First-principles data

| formula | symmetry | system | method | result |
|---|---|---|---|---|
| AlPO4 | I-4 | -1.2% uniaxial strain along [110] | revPBE | hole effective mass mh* harmonically averaged over directions 4.307 m₀ |
| tetragonal Sr2CaTi2O7 | I4mm, no. 107 | +2.25% equibiaxial strain in (100) | GGA-PBE | lattice parameter c 20.61 Å; density 4.393 g/cm³; mean NN distance 2.120 Å; minimum first-shell distance around Ca 2.464 Å; distance from calcium to the furthest atom in its first coordination sphere 2.796 Å; perpendicular strain ε⊥ along the (100) normal -1.250 % |